According to Boltzmann equation in r2SCAN, ReIrSi3 in Pbcn (temperature: 300) has a mean lattice thermal conductivity in r2SCAN at 300 K of 4.45 W/(m K), a lattice thermal conductivity in its worst direction at 300 K by the Boltzmann equation in r2SCAN of 3.90 W/(m K), a ratio of the best direction's lattice thermal conductivity to the worst's at 300 K by the Boltzmann equation in r2SCAN of 1.25, a mean width of the phonons, as a share of their frequency, in r2SCAN at 300 K of 1.7 % and a share of the lattice thermal conductivity that is tunnelling between modes at 300 K by the Boltzmann equation in r2SCAN of 10.00 %.
At the Boltzmann equation in r2SCAN level, tetragonal Al3 Cs1 Ge1 Sb2 in P4_2/mmc (temperature: 300) shows a mean lattice thermal conductivity in r2SCAN at 300 K of 1.65 W/(m K), a lattice thermal conductivity in its worst direction at 300 K by the Boltzmann equation in r2SCAN of 1.55 W/(m K), a ratio of the best direction's lattice thermal conductivity to the worst's at 300 K by the Boltzmann equation in r2SCAN of 1.18, a mean width of the phonons, as a share of their frequency, at 300 K by the Boltzmann equation in r2SCAN of 1.81 % and a share of the lattice thermal conductivity that is tunnelling between modes at 300 K by the Boltzmann equation in r2SCAN of 6.81 %.
According to Boltzmann equation in r2SCAN, tetragonal As4 Ga2 Ge1 Zn1 in I-42m (temperature: 300) has a mean lattice thermal conductivity in r2SCAN at 300 K of 25.1 W/(m K), a lattice thermal conductivity in its worst direction at 300 K by the Boltzmann equation in r2SCAN of 25.01 W/(m K), a ratio of the best direction's lattice thermal conductivity to the worst's at 300 K by the Boltzmann equation in r2SCAN of 1.01, a mean width of the phonons, as a share of their frequency, at 300 K by the Boltzmann equation in r2SCAN of 0.58 % and a share of the lattice thermal conductivity that is tunnelling between modes at 300 K by the Boltzmann equation in r2SCAN of 0.91 %.
At the Boltzmann equation in r2SCAN level, rhombohedral aluminum chloride (AlCl3) in R-3c (temperature: 300) shows a mean lattice thermal conductivity in r2SCAN at 300 K of 4.6 W/(m K), a lattice thermal conductivity in its worst direction at 300 K by the Boltzmann equation in r2SCAN of 3.81 W/(m K), a ratio of the best direction's lattice thermal conductivity to the worst's at 300 K by the Boltzmann equation in r2SCAN of 1.62, a mean width of the phonons, as a share of their frequency, at 300 K by the Boltzmann equation in r2SCAN of 3.19 % and a share of the lattice thermal conductivity that is tunnelling between modes at 300 K by the Boltzmann equation in r2SCAN of 9.24 %.
According to Boltzmann equation in r2SCAN, monoclinic Be2 Ge1 O4 in Pc (temperature: 300) has a mean lattice thermal conductivity in r2SCAN at 300 K of 51.5 W/(m K), a lattice thermal conductivity in its worst direction at 300 K by the Boltzmann equation in r2SCAN of 42.76 W/(m K), a ratio of the best direction's lattice thermal conductivity to the worst's at 300 K by the Boltzmann equation in r2SCAN of 1.41, a mean width of the phonons, as a share of their frequency, at 300 K by the Boltzmann equation in r2SCAN of 0.40 % and a share of the lattice thermal conductivity that is tunnelling between modes at 300 K by the Boltzmann equation in r2SCAN of 0.00 %.
At the Boltzmann equation in r2SCAN level, cubic Al1 Ge1 Li1 in F-43m (temperature: 300) shows a mean lattice thermal conductivity in r2SCAN at 300 K of 18.8 W/(m K), a lattice thermal conductivity in its worst direction at 300 K by the Boltzmann equation in r2SCAN of 18.78 W/(m K), a ratio of the best direction's lattice thermal conductivity to the worst's at 300 K by the Boltzmann equation in r2SCAN of 1.00, a mean width of the phonons, as a share of their frequency, at 300 K by the Boltzmann equation in r2SCAN of 0.86 % and a share of the lattice thermal conductivity that is tunnelling between modes at 300 K by the Boltzmann equation in r2SCAN of 0.84 %.
According to Boltzmann equation in r2SCAN, tetragonal Ga2 Ge1 N4 Zn1 in I-42m (temperature: 300) has a mean lattice thermal conductivity in r2SCAN at 300 K of 88.5 W/(m K), a lattice thermal conductivity in its worst direction at 300 K by the Boltzmann equation in r2SCAN of 86.90 W/(m K), a ratio of the best direction's lattice thermal conductivity to the worst's at 300 K by the Boltzmann equation in r2SCAN of 1.06, a mean width of the phonons, as a share of their frequency, at 300 K by the Boltzmann equation in r2SCAN of 0.39 % and a share of the lattice thermal conductivity that is tunnelling between modes at 300 K by the Boltzmann equation in r2SCAN of 0.20 %.
At the Boltzmann equation in r2SCAN level, SrWMoO7 in P21/c (temperature: 300) shows a mean lattice thermal conductivity in r2SCAN at 300 K of 0.76 W/(m K), a lattice thermal conductivity in its worst direction at 300 K by the Boltzmann equation in r2SCAN of 0.66 W/(m K), a ratio of the best direction's lattice thermal conductivity to the worst's at 300 K by the Boltzmann equation in r2SCAN of 1.35, a mean width of the phonons, as a share of their frequency, at 300 K by the Boltzmann equation in r2SCAN of 6.59 % and a share of the lattice thermal conductivity that is tunnelling between modes at 300 K by the Boltzmann equation in r2SCAN of 52.16 %.